Calculated properties

amorphous multicomponent oxide with In, Ga and Zn cations in a mole ratio of 1:3:6, In atom (neighbours O at 2.07, 2.16, 2.29 and 2.63 Å; nearest metal Zn at 3.20 Å; 2.04 Å from the defect) with the most spin in its sphere at an O vacancy (charge +1; the missing O was bonded to 1 In and 2 Zn; nearest metals In at 2.0 Å, Zn at 2.5 Å, Zn at 2.9 Å, Zn at 2.9 Å and Zn at 3.0 Å) by LAK on r2SCAN geometries (remark: a learned potential made the glass; it may ionize in a larger cell; this form is never the stable one in HSE06) -> s-channel spin population in the atom's projector augmented-wave sphere 0.196 electrons, α minus β p-electron population in the atom's PAW sphere 0.081 electrons, local d spin magnetization in the PAW sphere -0.007 electrons
Al7BN8 (space group Cm), O interstitial, atomically ordered alloy by r2SCAN meta-GGA (remark: the guest may have taken a host atom's site) -> nearest-neighbour O–Al distance, charge state +1 1.79 Å, nearest-neighbour O–Al distance, charge state 0 1.80 Å
amorphous InGaZnO4 of low density (4.75 g/cm³), In atom (with a share of the trapped electrons; neighbours O at 2.11, 2.18, 2.19 and 2.39 Å; nearest metal In at 2.72 Å; 3.56 Å from the defect) at interstitial H (charge -1; as a hydroxyl; nearest metals Ga at 2.4 Å, Zn at 2.6 Å, In at 2.8 Å, Zn at 3.3 Å and Zn at 3.4 Å) by r2SCAN meta-GGA (remark: such values missed their lab check, which had only other elements; a learned potential made the glass; metals trap two of the electrons, and in HSE06 such forms are almost never as stable as charge +1; includes a lasting rearrangement of the glass) -> ¹¹⁵In nuclear quadrupole coupling constant (C_Q) -302 MHz, electric field gradient asymmetry parameter 0.54
amorphous multicomponent oxide with In, Ga and Zn cations in a mole ratio of 1:1:4, O atom (of a hydroxyl; neighbours Zn at 1.96 Å (which has 4 O), Zn at 2.01 Å (4 O), In at 2.36 Å (5 O); H at 0.980 Å; 0.98 Å from the defect) at interstitial H (charge +1; as a hydroxyl; nearest metals Zn at 2.3 Å, Zn at 2.4 Å, Zn at 2.5 Å, Zn at 2.6 Å and In at 2.7 Å), spectrum broadened by 1 eV, photon energies calibrated using the experimental ZnO peak by r2SCAN with half a core hole (remark: such values missed their lab check; a learned potential made the glass) -> X-ray absorption onset E_onset at the O K edge (0.25 Mb criterion) 533.92 eV, normalized first moment of the O K-edge XAS spectrum over 528–548 eV 539.96 eV, oxygen K-edge absorption peak energy (1st of 2 peaks) 539.3 eV, photon energy of O K-edge absorption peak 2 of 2 544.4 eV
gaseous carbonyl sulfide (COS), C atom (bonded to O and S), free molecule by HSE06 ΔSCF on r2SCAN+rVV10 geometries -> C 1s XPS binding energy on the vacuum scale with single-line experimental calibration 295.68 eV, C 1s CLS relative to C coordinated to 4 H in an isolated CH4 molecule 4.84 eV
Ti(NMe2)4 adsorbed on bare Co(0001), molecular adsorbate, areal density 0.68 nm⁻² by rev-vdW-DF2 (remark: the same calculation in r2SCAN+rVV10 missed its lab check) -> E_ads (negative for stable adsorption) -1.95 eV
amorphous Al2O3 with 7.2 OH per nm², reaction O-H* + GaCl3 → O-GaCl2* + HCl at a full inhibitor layer of (dimethylamino)trimethylsilane (bound by SiMe3(NMe2) + H* → SiC3H9* + C2H7N; 2.7 per nm²), less one molecule per cell,, 1.11 nm² cell by HSE06-D3(BJ)//r2SCAN+rVV10 (remark: not checked against measurements; one patch of a glass that a learned potential made; the slab has a lower form) -> reaction energy to the fully separated products, referenced to the separated reactants -1.30 eV
the gas-phase dissociative ionization e⁻ + Ag(PH3) → Ag + PH3⁺ + 2 e⁻ by PBE0-D3(BJ)//ωB97X-D3(BJ) (remark: not checked against measurements) -> thermochemical onset at 0 K 9.94 eV
W (space group Im-3m), F interstitial at the (112) coherent twin boundary by RPBE on r2SCAN geometries (remark: not checked against measurements; may not be converged with the cell's size) -> ΔE_seg, most favourable site in the fault, negative values favouring segregation -1.371 eV
zinc-blende Ge0.5Si0.5, substitutional Pd impurity at the Si site, ordered structure, neutral defects at 1 × 10²⁰ cm⁻³, 300 K, RTA by r2SCAN + T-matrix and Boltzmann transport (remark: this method missed its lab check; may not be converged in the phonon mesh; rough, as its electronic state depends on the k-points; the real, disordered material conducts heat much less well; rough, as an atom is too loosely held to be harmonic) -> ν at 50% cumulative κL 3.4 THz, phonon mean free path (MFP) at which cumulative κ reaches 50% of the total 29 nm
N on O's site in amorphous Ga-Zn oxide (Ga:Zn = 1:2), at an O site originally bonded to Ga at 1.87 Å, Zn at 1.99 Å, Zn at 2.20 Å, Zn at 2.21 Å, Fermi level at the conduction band minimum, against ½N2 and ½O2 by HISS (remark: a learned potential made the glass; not checked against measurements, and a related check on crystals missed; a single hole may be bound too weakly; one site in one model) -> energy required to form the defect in charge state 0 4.31 eV
initially bare monoclinic HfO2(-111), after replacing 1.5 O per nm² by S, 1.31 nm² cell by RPBE//r2SCAN+rVV10 -> ΔV_vac relative to the unmodified surface, referenced to the bulk-like potential in the slab interior 0.48 eV
wurtzite AlN:In with 8.33% cation substitution and In columns running along the c axis, variable-cell relaxation to zero stress, Al44In4N48 supercell by GGA-PBEsol -> piezoelectrically stiffened longitudinal sound velocity along the c axis 10.03 km s⁻¹
gas-phase reaction WO2Cl2 → WO2Cl + Cl by a collision-limit estimate on r2SCAN-D4//PBE0-D3(BJ) with Lindemann falloff (remark: not checked against measurements) -> log10 of the upper limit to the rate constant in s⁻¹ at 300 °C in 100 Pa of N2 -25.0
breakdown of CCCHCHCCO already adsorbed on molybdenum (111) into CCHCHCC* and CO* by harmonic transition-state theory on optB88-vdW//rev-vdW-DF2 (remark: the same calculation in rev-vdW-DF2 missed its lab check on barriers; the saddle has no imaginary mode on a rigid slab; a lower minimum than the products' lies just after the saddle) -> common logarithm of the rate constant of the back reaction in s⁻¹ per site, at 300 °C and unit coverages 10.9
Rh(CH2CHCHCH2) adsorbed on Rh(111) by rev-vdW-DF2 (remark: this method missed its lab check) -> formation energy (reference species: Rh(s), CH4(g), H2(g)) 3.87 eV
wz-CoO(0001) with 5.7 bridging OH nm⁻², as a model of the native oxide on cobalt, reaction O-H* + HfCl4 → O-HfCl3* + HCl at a full inhibitor layer of aniline (bound by aniline + OH* → C6H6N* + H2O; 3.6 per nm²), less one molecule per cell,, cell footprint 1.40 nm², gas pressure set to 10 Pa by transition-state theory on HSE06-D3(BJ)//r2SCAN+rVV10 (remark: not checked against measurements; from a constrained structure, not a true saddle; the true top may be higher; with estimated vibrations) -> log10 of the net rate per site in s⁻¹ at 150 °C, ignoring competing reactions -0.3, log10 of the net rate per site in s⁻¹ at 250 °C, ignoring competing reactions 2.2, log10 of the net rate per site in s⁻¹ at 350 °C, ignoring competing reactions 3.7
the aqueous cleavage of the Ge-Si bond of Ge(OH)2F-SiH3 (a cluster model of SiGe) by HF, 3 further explicit waters, etchant at 1 mol/L, an alternative to the lowest path found, direct path with no adduct by r2SCAN-D4/SMD//B3LYP-D4 (remark: this method missed its lab check; ωB97M-V's barriers for Ge and SiGe are far above those from measured etch rates) -> overall free-energy barrier ΔG‡ (25 °C, largest climb from the reactants or any earlier minimum) 169.2 kJ/mol
rutile SnO2, substitutional Ga impurity at the Sn site neighboring an O-site vacancy, charge +1, atom: Sn with 5 O at 1.97 to 2.04 Å, 2.3 Å from the defect by PBEsol ΔSCF on r2SCAN geometries (remark: such values missed their lab check, which had only other elements) -> ΔBE(Sn 3d) vs. defect-free bulk 0.82 eV
a-InZnO (In:Zn = 1:3), O atom (bonded to 1 In and 3 Zn; 3.18 Å from the defect) at interstitial H (charge +1; as a hydroxyl; nearest metals Zn at 2.2 Å, Zn at 2.3 Å, In at 2.7 Å, In at 2.8 Å and Zn at 2.9 Å) by HSE06 on r2SCAN geometries (remark: such values missed their lab check; a learned potential made the glass) -> ¹⁷O quadrupole coupling C_Q (eQV_zz/h) 1.91 MHz
Ru atom occupying an Nb site in amorphous NbN, average over sites by PBEsol on r2SCAN geometries (remark: not checked against measurements; a learned potential made the glass) -> formation energy of the substitutional atom, bulk Ru and Nb references 2.59 eV
the Si vacancy on Si/Ti-terminated Mn5Si3-type Ti5Si3(0001), ideal cut, lowest-energy termination by GGA-PBEsol (remark: the same calculation in r2SCAN missed its lab check on pure metals' adatoms; uses lower magnetic states in which it wasn't relaxed) -> migration energy 2.39 eV, diffusion activation energy Q = E_f + Em, stoichiometric crystal at 300 °C 2.89 eV
monoclinic (P21/c) HfO2 with Lu on 6.25% of the cation sites and compensating vacancies on 1.56% of the O sites, stress-free, one quasi-random Hf30Lu2O63 cell by DFT-LDA (remark: not checked against measurements) -> relative energy with respect to the ferroelectric Pca2_1 phase -43.6 meV per formula unit
amorphous Si3N4 surface with 4.3 NH2 and 4.3 NH groups per nm², surface N atom (bonded to H and Si, and to C of the adsorbate; donating an H bond to N; 0.6 Å below the adsorbate-free surface's top heavy atom) beside reacted hexafluorobutadiene (split into C4F5 (on N) and F (on Si)), 0.86 nm⁻² coverage by r2SCAN ΔSCF on r2SCAN+rVV10 geometries (remark: its lab check passed, but had no case like this; one small patch, and a learned potential made the glass; the surface is metastable, as it has a lower form; other products may be lower) -> N 1s XPS binding energy referred to the vacuum level of the surface before adsorption and calibrated to a single measured peak 402.67 eV, EB(N 1s) − EB(substrate N 1s) 1.65 eV, N 1s core-level shift excluding final-state screening, relative to the same line of the substrate 1.19 eV, relaxation contribution to the N 1s chemical shift with respect to the substrate peak 0.46 eV